DFT results

CrV₂S₄ (C2/m), (100) surface, outermost layer a half layer of Cr, subsurface S by r2SCAN → surface energy per unit area 1.0 J/m²
MoRu₃ (P6₃/mmc), (101̄0) surface, outermost layer 2 Ru, subsurface MoRu by r2SCAN → surface energy per unit area 2.7 J/m²
Ba2B2O5 (P21/c), (001) surface, ending in O over Ba by r2SCAN → surface energy per unit area 0.5 J/m²
KPO₂NH (R3̄), (112̄0) surface, outermost layer K, subsurface O by r2SCAN → surface energy per unit area 0.4 J/m²
CdC₁₂N₂H₁₀Br₂ (P1̄), (11̄1) surface, outermost layer 2 H, subsurface CdC₁₂N₂H₆Br₂ by r²SCAN+rVV10 → surface energy per unit area 0.2 J/m²
La₂Cu₃Ga (Fmmm), (111) surface, outermost layer 2 Cu, subsurface 2 La by r2SCAN → surface energy per unit area 1.0 J/m²
6H-perovskite Ba₃ZnRu₂O₉, (101̄0) surface, outermost layer a half layer of Ba₂Zn₂, subsurface O by r2SCAN → surface energy per unit area 0.9 J/m²
ZrPdSb (Pnma), (001) surface, outermost layer Pd, subsurface Sb by r2SCAN → surface energy per unit area 1.3 J/m²
Zr₈Si (I4/mmm), (101) surface, outermost layer a half layer of Zr₂Si, subsurface 3 Zr by r2SCAN → surface energy per unit area 1.8 J/m²
Hf3SiN (Cmcm), (130) surface, ending in Si over Hf by r2SCAN → surface energy per unit area 1.8 J/m²
SrV4O10 (P-1), (001) surface, ending in O over 2 O, 2 O, O and 4 V by r²SCAN+U → surface energy per unit area 0.3 J/m²
ZrSb (Cmcm), (001) surface, ending in Sb over Zr by r2SCAN → surface energy per unit area 1.2 J/m²